Computed values

Task: estimate the transition-state theory on rev-vdW-DF2//r2SCAN+rVV10 result for the reaction O-[C3H9Si]* + Hf(OiPr)4 → O-Hf(OiPr)3* + [C3H9Si]OiPr (Hf(OiPr)4 = tetraisopropoxohafnium) at a full inhibitor layer of (dimethylamino)trimethylsilane (bound by SiMe3(NMe2) + H* → SiC3H9* + C2H7N; 2.5 per nm²) on amorphous HfO₂ with 6.7 OH/nm² (1.19 nm² supercell, gas pressure 10 Pa) (remark: not checked against measurements; crowded by its periodic images; one patch of a glass that a learned potential made; with estimated vibrations).
Answer: log10 of the rate constant of the reaction from the adsorbed state in s⁻¹ (250 °C) -4.1